CsCl-type RhIn (Pm-3m, cubic), (001)-plane biaxial strain: -3% by DFT (PBEsol) (remark: doubtful) → energy relative to the unstrained cell -3.231 meV/atom
LiAgB2Te4 (I-4, tetragonal) by DFT (PBEsol) → electron effective mass 0.75 electron masses
BeZnHgTe3 (beryllium zinc mercury telluride) (Cc, monoclinic) by DFT (PBEsol) → bulk modulus 50 GPa
Pt-Sn compound Pt5Sn2 (P4/mmm, tetragonal) by MACE-MPA-0 (machine-learned potential) → formation energy -0.35 eV per atom
Hf-V-Al compound HfVAl (P4/nmm, tetragonal) by PET-OMat-S (machine-learned potential) (remark: doubtful: the cell is unstable against strain in DFT) → elastic constant C11 110.3 GPa, elastic constant C12 133.3 GPa, elastic constant C13 103.3 GPa, elastic constant C33 215.0 GPa, elastic constant C44 70.39 GPa
Co-Pt compound CoPt4 (I4/m, tetragonal) by HSEsol → theoretical band gap 0.00 eV
ordered SrZr0.5Ti0.5O3 (C2/m, monoclinic), (001)-plane biaxial strain: +1.6% by DFT (PBEsol) (remark: without LO-TO splitting) → highest zone-center phonon 786 cm⁻¹
Pd-Sn compound Pd2Sn3 (P-3m1, trigonal), cell parameters taken from Pd2Ga3 by HISS (remark: without LO-TO splitting) → highest zone-center phonon 270 cm⁻¹
ZnInGaSe3Te (P1, triclinic) by PET-OMAD-S+D3(BJ) (machine-learned potential) → volume 25.5 Å³ per atom
Ag6S2Se (I4/mmm, tetragonal) by HISS → volume 20.7 Å³ per atom
Sr3Sc2Cu2O5Se2 (I4/mmm) by DFT-LDA (remark: doubtful: it includes the strain energy of another functional's geometry) → formation energy -2.66 eV per atom
Be3Zn2SeTe4 (R3m), -2.25% uniaxial strain along [11-20] by DFT (PBEsol) → volume 22.9 Å³ per atom
Sn2PbGeSe8 (P2/m, monoclinic) by MS0 (remark: doubtful: it includes the strain energy of another functional's geometry) → energy of mixing from Sn3GeSe8 and Pb3GeSe8 in the P2/m structure 67.95 meV/atom
TaNbP2 (Pmm2), -1.5% biaxial strain in the (010) plane by PET-OMat-S (machine-learned potential) → lowest optical phonon at the zone centre (negative if imaginary) 79.00 cm⁻¹
ordered Mg0.5Cd0.5SiP2 (I-4, tetragonal), (001)-plane biaxial strain: +2.4% by DFT (PBEsol) → volume 21.1 Å³ per atom
Sc6AsP2S3 (C2/m, monoclinic) by PET-MAD-S 1.6 (machine-learned potential) → formation energy -1.93 eV per atom
Cu3Te2 (copper telluride) (P-3m1, trigonal) by DFT (PBEsol) (remark: without LO-TO splitting) → highest zone-center phonon 184 cm⁻¹
MgAl2Te4 (magnesium aluminum telluride) (R-3m, rhombohedral) by rev-vdW-DF2 → hole mass (harmonic mean over directions) 1.034 m_e, shear modulus (Hill average) 14.87 GPa, Young's modulus (Hill average) 37.78 GPa, elastic constant C11 63.34 GPa, elastic constant C12 25.01 GPa
Ti-Zn-Sn compound Ti3Zn2Sn (P4/mmm, tetragonal) by DFT (r2SCAN) → density of states within about 0.2 eV of the Fermi level 0.848 states/eV per atom
CaNi (P63/mmc) by SevenNet-0 (machine-learned potential) (remark: without LO-TO splitting) → highest zone-center phonon 209 cm⁻¹
ordered Mg0.8Zn0.2S0.4Se0.6 (Imm2, orthorhombic) by PET-OMat-S (machine-learned potential) (remark: without LO-TO splitting) → highest zone-center phonon 355 cm⁻¹
Al5P2AsN2 (I-4m2, tetragonal) by DFT (r2SCAN) → lattice constant a 3.630 Å, lattice constant c 24.38 Å, density 3.099 g/cm³, mean distance to the nearest neighbour 2.161 Å, shortest distance from Al to its first shell of neighbours 1.973 Å, longest distance from Al to its first shell of neighbours 2.378 Å
Li5YO4 (C2/m) by DFT (r2SCAN) (remark: without LO-TO splitting) → highest zone-center phonon 664 cm⁻¹
ordered BiSbS1.5Se1.5 (R3m, rhombohedral) by rVV10 → lowest optical phonon at the zone centre (negative if imaginary) 18.19 cm⁻¹